When O_i near the a-Al2O3/a-In3GaZn2O8 interface (2.9 Å into amorphous Al2O3 from interface 2, bonded to 2 Al + 1 In at charge +2 and to 2 Al + 1 Zn at charge -2) is calculated with TASK (remark: one site in one model; includes a wider rearrangement of the stack; the defect moves or rebonds away from this site; its depth differs with its charge; the same calculation in HSE06 missed its lab check), the disproportionation energy U_eff for 2 D^q → D^(q+1) + D^(q−1), q = +1 is 0.36 eV. When the reaction CH3N* → CH3* + N* on Al/Cu-terminated θ-CuAl2(101) is calculated with optB88-vdW//rev-vdW-DF2 (remark: not checked against measurements; the surface itself rearranges), the ΔEr (each adsorbed species calculated separately) is -0.51 eV. When one Nb atom on free-standing monolayer 1H-MoTe2 with one Te vacancy in the upper face is calculated with r2SCAN+rVV10 (remark: not checked against measurements; the top is a crossing of two electronic states; from below, a trap on the path costs more to leave; assumes that the spin changes freely; leaving the opening costs more), the energy barrier for penetration through the sheet from above, measured from the landing site is 3.66 eV and the ΔE‡ for upward passage through the sheet, relative to the landing site on the lower face is 0.06 eV. When the aqueous equilibrium [Pb(C6H5N3)(H2O)4]²⁺ ⇌ [Pb(C6H4N3)(H2O)4]⁺ + H⁺ (ligand, in any protonation state: benzotriazole) is calculated with ωB97M-V/SMD//B3LYP-D4 with 12 explicit outer waters (remark: this method missed its lab check; the method's mean absolute error on like measurements is 1.6 log units; a structure keeps a stray imaginary mode), the acid dissociation exponent at 25 °C is 6.2 and the standard reaction Gibbs energy at 25 °C is 35.1 kJ mol⁻¹. We ran r2SCAN meta-GGA on an O atom (bonded to 2 In and 2 Zn; 3.64 Å from the defect) at an O vacancy holding two H (charge 0; as two H on metals; the missing O was bonded to 2 In, 1 Ga and 1 Zn; nearest metals In at 2.0 Å, In at 2.2 Å, Ga at 2.3 Å, Zn at 2.8 Å and Ga at 3.3 Å) in a-In–Ga–Zn–O with cation ratio In:Ga:Zn = 3:1:2 (remark: such values missed their lab check; a learned potential made the glass; includes a lasting rearrangement of the glass) and found that its nuclear quadrupole coupling constant C_Q of ¹⁷O is 1.54 MHz and its EFG tensor asymmetry is 0.77. When an O atom (bonded to 2 In and 2 Zn; 3.95 Å from the defect) at an O vacancy (charge 0; the missing O was bonded to 1 In and 3 Ga; nearest metals Ga at 1.4 Å, In at 2.0 Å, Ga at 2.3 Å, Ga at 2.6 Å and Ga at 3.5 Å) in amorphous In-Ga-Zn oxide (In:Ga:Zn = 1:2:1) is calculated with r2SCAN meta-GGA (remark: not checked against measurements; a learned potential made the glass; with the core hole its sign may differ), the initial-state ΔBE(O 1s) vs. the O mean in the defect-free film is 0.61 eV and the initial-state chemical shift of the O 1s XPS binding energy from the same atom's defect-free value is -0.21 eV. We ran HSE06 ΔSCF on r2SCAN+rVV10 geometries on a surface O atom (bonded to 2 Al, and to Al of the adsorbate; 0.2 Å above the adsorbate-free surface's top heavy atom) beside intact adsorbed AlCl3 on clean surface of Al2O3 in the amorphous phase (areal coverage of 0.90 per square nanometer) (remark: its lab check passed, but had no case like this; one small patch, and a learned potential made the glass; partly dissociated, with a bond stretched by over 18%; a bond of the surface opens) and found that its BE(O 1s) relative to E_vac of the surface prior to adsorption (single-line experimental calibration) is 537.20 eV and its O 1s chemical shift referenced to the substrate's own O 1s line is 0.38 eV. We ran PBEsol on r2SCAN geometries on the O knock-on in InGaZnO4 (IGZO) (layered Ga/Zn-ordered structure (b < a < c), PKA bonded to 1 Ga and 3 In, 182-atom supercell at 0 K, recoil along [-0.05 1 0.05], 39° from aiming at a bonded neighbour, passing 0.5 Å from the O atom 3.3 Å ahead, one trajectory after a 15.7 eV recoil) (remark: not checked against measurements; may be off, as a trajectory didn't conserve energy well; may depend on the k-points and the cell's size) and found that its excess potential energy ΔE_pot over the pristine lattice at the trajectory's highest-energy snapshot is 10.06 eV. We ran PBEsol (partly with r2SCAN force constants) + T-matrix on Zn on a lattice site (Zn_{Si}) in diamond cubic silicon (net charge -2 e) (remark: not checked against measurements) and found that its lowest frequency of resonant phonon scattering, identified from phase shifts, sharp or broad is 2.7 THz. We ran rev-vdW-DF2 on the band of the wag of CH2 bonded to C and Ru (the lower in wavenumber of 2 such; one mode per cell) at the reacting site after the step Ru(dmbd)(CO)3 → Ru(dmbd)(CO)2* + CO (dmbd = 2,3-dimethylbutadiene) on β-Si3N4(0001) with NH2 and NH coverages of 6.0 and 6.0 nm⁻² (lateral cell size 1.5 nm²) (remark: not checked against measurements; the product may have lower forms) and found that its IIR per cell (E ⊥ surface) is 1.6 km/mol. When a Zn atom (bonded to 4 O; 3.82 Å from the defect) at an O vacancy holding one H (charge +1; as H on metal; the missing O was bonded to 1 In and 2 Zn; nearest metals Zn at 1.8 Å, Zn at 1.9 Å, In at 2.4 Å, In at 3.4 Å and Zn at 3.5 Å) in amorphous indium zinc oxide with an atomic In:Zn ratio of 1:1 is calculated with LAK on r2SCAN geometries (remark: such values missed their lab check; a learned potential made the glass), the C_Q(⁶⁷Zn) is 17.7 MHz. We ran r2SCAN on r2SCAN+rVV10 geometries on intact adsorbed Ti(NMe2)4 on bare monoclinic ZrO2(-111) (coverage 0.75 per nm²) and found that its vacuum level (VL) shift due to the adsorbate, referenced to the adsorbate-free surface is -0.70 eV. When an ordered alloy with Nb substituting for 1 of 8 Ti atoms in TiN (titanium nitride) [Fm-3m] (neutral Ti7NbN8 cell of symmetry Fm-3m, in tension along [100], other stresses relaxed) is calculated with r2SCAN meta-GGA, the energy relative to the unstrained structure at 1% tensile strain is 1.7 meV atom⁻¹, the energy relative to the unstrained structure at 2.5% tensile strain is 9.8 meV atom⁻¹, the energy relative to the unstrained structure at 5% tensile strain is 35.5 meV atom⁻¹, the energy relative to the unstrained structure at 7.5% tensile strain is 72.7 meV atom⁻¹, the energy relative to the unstrained structure at 10% tensile strain is 117.5 meV atom⁻¹ and the energy relative to the unstrained structure at 12.5% tensile strain is 165.9 meV atom⁻¹. We ran ωB97M-V//r2SCAN+rVV10 on the reaction H2O(g) → OH* + H* (dissociative adsorption) at two atoms of one trimer (bare As and bare As) on clean GaAs(111)B-2×2 (1.66 nm² cell) (remark: r2SCAN+rVV10 missed its lab check on barriers; other bonds change too) and found that its barrier for the reverse reaction is 0.71 eV. When W_i in amorphous Zr2Al2O7 (averaged over the lowest-energy site in each cell) is calculated with HSE06 on r2SCAN geometries (remark: not checked against measurements; a learned potential made the glass), the (6+/5+) defect level above the top of the valence band is 2.14 eV, the (5+/4+) defect level above the top of the valence band is 2.92 eV, the (4+/2+) defect level above the top of the valence band is 3.38 eV and the (2+/+) defect level above the top of the valence band is 3.81 eV. We ran HSE06 ΔSCF on r2SCAN geometries on the Ta-In pair (Ta_{Hf}–In_{Hf}) in monoclinic hafnia [P2_1/c] (charge 0, atom: In with 7 O at 2.10 to 2.38 Å, part of the defect) (remark: such values missed their lab check, which had only other elements) and found that its In 3d core-level shift with respect to In_Hf in the -1 charge state is 0.28 eV.